Simulation summary

We ran binary-encounter-Bethe (BEB) theory on G0W0 levels//ωB97X-D3(BJ) on gaseous c-C4H3F5 (name: 1,1,2,2,3-pentafluorocyclobutane) (remark: not checked against measurements) and found that its total electron impact ionisation cross-section at 15 eV is 0.286 Å², its total electron impact ionisation cross-section at 20 eV is 1.90 Å², its total electron impact ionisation cross-section at 30 eV is 5.92 Å², its total electron impact ionisation cross-section at 50 eV is 10.4 Å², its total electron impact ionisation cross-section at 70 eV is 12.3 Å² and its total electron impact ionisation cross-section at 100 eV is 13.1 Å².